* HfO<sub>2</sub>/nitrided-SiO<sub>2</sub> gate stack on Si(001), model's 2 Hf atoms bonded to five O in the amorphous HfO2 in a stack: PBEsol on HSE06 geometries (remark: atoms' shifts narrowly missed their lab check; one small model of the interface; the frozen core made Hf's shifts 21% too large in test molecules) mean initial-state Hf 4f BE shift vs. the mean line inside the a-HfO<sub>2</sub> -0.09 eV, lowest initial-state Hf 4f BE shift with respect to the average line position inside the a-HfO<sub>2</sub> -0.35 eV, highest initial-state Hf 4f CLS from the average line in the interior of the amorphous HfO<sub>2</sub> 0.18 eV